DFT results

Task: estimate the r2SCAN+rVV10 result for InGaN2(100) [wurtzite (11-20)] deposited on tetragonal ZrO2(001).
Answer: work of separation 1.61 J/m², shortest distance across 1.88 Å and interface dipole -0.23 eV